Br1 I1 Zr1 (Pnma, No. 62) was studied in HSE, where its calculated band gap equals 0.92 eV.

Within r2SCAN+rVV10, BaMg2In2 (I4/mmm) is found to have a width of the hyperbolic range of photon energy of 0.00 eV, a chroma C* of 11, a lightness L* of 80, a redness a* of -1, a yellowness b* of 11 and a least plasma energy over polarisations of 4.28 eV.

Ag1 F1 Ra1 Te1 (P4/nmm, No. 129) was studied in r2SCAN+rVV10, where its calculated band gap equals 1.81 eV.

Within r2SCAN, of the electrons alone, H1 I2 La1 (P63/mmc, No. 194) is found to have a refractive index of 2.184 and a birefringence of 0.202.